| crystal | symmetry | case | theory | DOS within ~0.2 eV of EF [states/eV per atom] |
|---|---|---|---|---|
| In₃Se₂(1 0 0) | Fdd2, No. 43 | 9.1 Å thick film | HSEsol | 0.305 |
| BaPtAuBi₂ | - | (100)-oriented film, thickness ≈ 10 Å, indices referred to the ordered cell | HSE12 | 0.325 |
| YCuSi(11-20) | P-6m2, No. 187 | 12.2 Å thick film | DFT-PBEsol | 0.603 |
| Sr₃Ni₃Ga₄(11-20) | R3m, No. 160 | 10.3 Å thick film | DFT-PBEsol | 0.734 |